Simulation summary

GGA-PBEsol predicts that InAgPI [R3m, No. 160] (at the lattice parameters of NaInPI) (remark: doubtful) has a mean distance from the Ag site to its 6 nearest neighbours of 3.037 Å.
DFT-LDA gives MnPtSb [P42/mmc] (remark: doubtful: it includes the strain energy of another functional's geometry) an energy relative to the F-43m order of 198.9 meV/atom.